Computed values

HSE06 ΔSCF on r2SCAN+rVV10 geometries predicts that a surface Zn atom (bonded to 3 O, and to C of the adsorbate; 0.3 Å above the adsorbate-free surface's top heavy atom) beside the adsorbed product of the step AlMe2(OiPr) → AlMe(OiPr)* + Me* on bare wurtzite ZnO(10-10) (coverage 0.75 per nm²) (remark: its lab check passed, but had no case like this; its calibration, in a metal, may not carry over; the product may have lower forms) has a Zn 2p3/2 core-level binding energy (CLBE, from the surface's pre-adsorption vacuum level, aligned to one measured peak) of 1026.00 eV.